Calculated properties

adsorbed Ag cluster of size n = 5 on an isolated MoS2 monolayer with a 1/16 fraction of S vacancies in its top S plane (lowest form found, unreacted with the surface) was studied in PBEsol (remark: the same calculation in r2SCAN+rVV10 missed its lab check), where its energy per atom relative to the bulk metal equals 1.01 eV and its binding energy per atom against free atoms (positive if bound) equals 2.08 eV.
a 3-atom Pd nanocluster on the hydroxylated α-Al2O3(0001) surface carrying 15.3 bridging OH per nm² (lowest form found, unreacted with the surface) was studied in r²SCAN+rVV10 (remark: this method missed its lab check; this method wrongly makes the bulk metal magnetic), where its energy per atom relative to the bulk metal equals 2.40 eV.
Within r²SCAN+rVV10, Ta_6 on Si(111):CH3, one CH3 per outermost Si atom (lowest form found, unreacted with the surface) (remark: this method missed its lab check) is found to have an energy per atom relative to the bulk metal of 3.40 eV and a binding energy per atom against free atoms (positive if bound) of 4.90 eV.
Rh_2 adsorbed on the (2×2) O(hcp)/Ru(0001) surface at 0.25 ML O coverage (lowest form found, unreacted with the surface) was studied in r²SCAN+rVV10 (remark: this method missed its lab check; the slab's magnetism may be an artefact), where its energy per atom relative to the bulk metal equals 1.42 eV and its binding energy per atom against free atoms (positive if bound) equals 4.36 eV.
Within PBEsol, W_3 cluster supported on a WSe2 monolayer (lowest form found, unreacted with the surface) (remark: the same calculation in r2SCAN+rVV10 missed its lab check) is found to have an energy per atom relative to the bulk metal of 4.69 eV and a binding energy per atom against free atoms (positive if bound) of 4.46 eV.
Within PBEsol, Cu_5/β-Si3N4(10-10), NH2 density 4.5 nm⁻², NH density 4.5 nm⁻² (lowest form found, unreacted with the surface) (remark: the same calculation in r2SCAN+rVV10 missed its lab check) is found to have an energy per atom relative to the bulk metal of 1.51 eV, a binding energy per atom against free atoms (positive if bound) of 2.56 eV and an energy to split into adsorbed clusters of 3 and 2 atoms of 1.48 eV.
a 2-atom Rh cluster on bare monoclinic HfO2(-111) (lowest form found, unreacted with the surface) was studied in r²SCAN+rVV10 (remark: this method missed its lab check), where its energy per atom relative to the bulk metal equals 2.44 eV and its binding energy per atom against free atoms (positive if bound) equals 3.34 eV.
a 3-atom Ru cluster on bare IrO2(110) (lowest form found, unreacted with the surface) was studied in RPBE (remark: the same calculation in r2SCAN+rVV10 missed its lab check; the thin slab distorts), where its energy per atom relative to the bulk metal equals 1.72 eV and its binding energy per atom against free atoms (positive if bound) equals 4.26 eV.
Within rev-vdW-DF2, 2-atom Pt cluster on clean Ge(100), p(2×2) asymmetric-dimer reconstruction (lowest form found, including any reaction with the surface) (remark: the same calculation in r2SCAN+rVV10 missed its lab check; may include a change of the surface itself; it reacts with the surface, and a lower structure may well be missing) is found to have an energy per atom relative to the bulk metal of 0.09 eV.
2-atom Co cluster on the Ti(0001) surface (lowest form found, unreacted with the surface) was studied in r²SCAN+rVV10 (remark: this method missed its lab check; the slab's magnetism may be an artefact; its magnetic state differs between methods; the reference is hcp Co, though this method puts fcc lower), where its energy per atom relative to the bulk metal equals 0.51 eV.
a 4-atom Rh cluster on bare Ti-terminated TiN(111) (lowest form found, unreacted with the surface) was studied in RPBE (remark: the same calculation in r2SCAN+rVV10 missed its lab check; a larger cell may hold a lower, longer shape; the slab's magnetism may be an artefact), where its energy per atom relative to the bulk metal equals -0.85 eV, its binding energy per atom against free atoms (positive if bound) equals 5.84 eV and its energy to split into adsorbed clusters of 2 and 2 atoms equals 0.25 eV.
Within r²SCAN+rVV10, 6-atom Co cluster on the Ta(110) surface (lowest form found, unreacted with the surface) (remark: this method missed its lab check; its magnetic state differs between methods; the reference is hcp Co, though this method puts fcc lower) is found to have an energy per atom relative to the bulk metal of 0.16 eV.
a 5-atom Co cluster on Ag(111) (lowest form found, unreacted with the surface) was studied in r²SCAN+rVV10 (remark: this method missed its lab check; the reference is hcp Co, though this method puts fcc lower), where its energy per atom relative to the bulk metal equals 1.60 eV.
Within r²SCAN+rVV10, a cluster of 3 Co atoms on a 4H-SiC(0001) surface whose top-layer Si atoms are each terminated by a single H (lowest form found, including any reaction with the surface) (remark: this method missed its lab check; it reacts with the surface, and a lower structure may well be missing; the reference is hcp Co, though this method puts fcc lower) is found to have an energy per atom relative to the bulk metal of 1.91 eV.
Within r²SCAN+rVV10, Cu4 supported on trimethylsilylated α-cristobalite SiO2(101) with OSiMe3 and OH surface densities of 2.4 and 2.4 nm⁻², respectively (lowest form found, unreacted with the surface) (remark: this method missed its lab check; may include a change of the surface itself; an atom lies within the surface) is found to have an energy per atom relative to the bulk metal of 1.94 eV, a binding energy per atom against free atoms (positive if bound) of 2.20 eV and an energy to split into adsorbed clusters of 2 and 2 atoms of 0.87 eV.
Within PBEsol, Au_5 on ML 1T-HfS2 (lowest form found, unreacted with the surface) (remark: the same calculation in r2SCAN+rVV10 missed its lab check) is found to have an energy per atom relative to the bulk metal of 1.21 eV, a binding energy per atom against free atoms (positive if bound) of 2.52 eV and an energy to split into adsorbed clusters of 3 and 2 atoms of 1.55 eV.
Co6 cluster adsorbed on the bare theta-TaN(0001) surface with Ta termination (lowest form found, unreacted with the surface) was studied in r²SCAN+rVV10 (remark: this method missed its lab check; the program warned about an electronic state; the slab's magnetism may be an artefact; the reference is hcp Co, though this method puts fcc lower), where its energy per atom relative to the bulk metal equals 0.01 eV.
a 2-atom Pd cluster on bare AlN(10-10) (lowest form found, unreacted with the surface) was studied in r²SCAN+rVV10 (remark: this method missed its lab check; this method wrongly makes the bulk metal magnetic), where its energy per atom relative to the bulk metal equals 1.20 eV.
3-atom Co cluster on the Rh(111) surface (lowest form found, unreacted with the surface) was studied in r²SCAN+rVV10 (remark: this method missed its lab check; the slab's magnetism may be an artefact; the reference is hcp Co, though this method puts fcc lower), where its energy per atom relative to the bulk metal equals 0.74 eV.
Within PBEsol, a supported Rh_3 cluster on bare RuO2(110) (lowest form found, unreacted with the surface) (remark: the same calculation in r2SCAN+rVV10 missed its lab check; the slab's magnetism may be an artefact; its magnetic state differs between methods) is found to have an energy per atom relative to the bulk metal of 1.89 eV and a binding energy per atom against free atoms (positive if bound) of 4.79 eV.
a cluster of 6 Cu atoms on Si0.5Ge0.5(100)-2×1 whose dimer atoms are all singly H-terminated (lowest form found, unreacted with the surface) was studied in PBEsol (remark: the same calculation in r2SCAN+rVV10 missed its lab check; a larger cell may hold a lower, longer shape; rests on an intact structure that is metastable against reacting with the surface), where its energy per atom relative to the bulk metal equals 1.13 eV, its binding energy per atom against free atoms (positive if bound) equals 2.94 eV, its energy to split into adsorbed clusters of 4 and 2 atoms equals 0.85 eV and its energy to split into adsorbed clusters of 3 and 3 atoms equals 0.83 eV.
Within PBEsol, W_2 on ML 1T-PtSe2 (lowest form found, unreacted with the surface) (remark: the same calculation in r2SCAN+rVV10 missed its lab check; rests on an intact structure that is metastable against reacting with the surface; the flat form isn't level) is found to have an energy per atom relative to the bulk metal of 4.92 eV and a binding energy per atom against free atoms (positive if bound) of 4.22 eV.
a 3-atom Co cluster on monolayer 1T-SnS2 (lowest form found, including any reaction with the surface) was studied in r²SCAN+rVV10 (remark: this method missed its lab check; an atom lies within the surface; it reacts with the surface, and a lower structure may well be missing; its magnetic state differs between methods; the reference is hcp Co, though this method puts fcc lower), where its energy per atom relative to the bulk metal equals 0.57 eV.
a 5-atom Pd cluster on bare W-terminated WC(0001) (lowest form found, unreacted with the surface) was studied in RPBE (remark: the same calculation in r2SCAN+rVV10 missed its lab check; a larger cell may hold a lower, longer shape; this method wrongly makes the bulk metal magnetic), where its energy per atom relative to the bulk metal equals -0.73 eV.